Computed values

With DFT-r2SCAN, we obtain for Nb5Mo (space group Cmmm) (-3.6% uniaxial strain along [010]) a lattice constant a of 4.755 Å, a lattice constant b of 13.42 Å, a lattice constant c of 3.296 Å, a density of 8.854 g/cm³, a mean distance to the nearest neighbour of 2.753 Å and a shortest distance from Mo to its first shell of neighbours of 2.723 Å.
With HSE03, we obtain for TaAu$_2$Ga (space group Cmmm) a volume of 17.1 Å³/atom.
With DFT-HSE06, we obtain for CN (space group Pnnm) (-0.5% uniaxial strain along [010]) a longest distance from C to its first shell of neighbours of 1.578 Å and a mean transverse strain of 0.080 %.
Calculations on CaAuO$_2$ (space group C2/m) (fixed SrAuO$_2$ cell) with DFT-HSE06 yield a theoretical smallest direct gap of 2.744 eV.
With DFT-HSE06, we obtain for KCoSe$_2$ (space group R-3m) a theoretical band gap of 1.48 eV.
With DFT-r2SCAN, we obtain for tetragonal CsZn4P2As (space group P4/mmm, No. 123) (remark: without LO-TO splitting) a highest zone-center phonon frequency of 311 cm-1.
With DFT-HSE06, we obtain for V$_3$Zn$_6$Al$_2$Ga (space group C2/m) ((001) plane strained biaxially by -2.25%) a density of states within about 0.4 eV of the Fermi level of 0.226 states/eV per atom, an energy relative to the unstrained cell of 13.16 meV/atom and a mean in-plane stress, positive in tension of -7.167 GPa.
Calculations on Ca$_2$VO$_3$ (space group Immm) (uniaxial strain ∥ [010]: +1.6%) with r2SCAN+D3(BJ) yield a volume of 12.2 Å³/atom.
Calculations on Cd$_5$ZnSSe$_5$ (space group R3) ((0001) plane strained biaxially by -0.5%) with DFT-PBEsol (remark: without LO-TO splitting) yield a highest zone-center phonon frequency of 273 cm-1.
With DFT-r2SCAN, we obtain for LaScPt$_2$Zn (space group I-4m2) ((001) plane strained biaxially by -1.5%) a strain normal to the (001) plane of 1.650 %.
With r2SCAN+rVV10, we obtain for BaSrCdF$_6$ (space group Imm2) a theoretical band gap of 5.38 eV.
With DFT-r2SCAN, we obtain for ZnHgSeTe (space group P3m1) ((001) plane strained biaxially by +1.5%) an energy relative to the unstrained cell of 3.369 meV/atom and a mean in-plane stress, positive in tension of 1.232 GPa.
With DFT-r2SCAN, we obtain for RbSrCO3F (space group P-6m2) (-1% biaxial strain in the (10-10) plane) (remark: without LO-TO splitting) a highest zone-center phonon frequency of 1452 cm-1.
Calculations on Ta5Re (space group P4/mmm) with DFT-r2SCAN yield a lowest optical phonon at the zone centre (negative if imaginary) of 77.78 cm⁻¹.
With DFT-r2SCAN, we obtain for CaYPt$_4$Zn$_2$ (space group P-6m2) a phonon-limited resistivity at 300 K of 23.8 μΩ cm.
With WC, we obtain for CuAuSn (space group P4/nmm) a density of states within about 0.2 eV of the Fermi level of 0.369 states/eV per atom.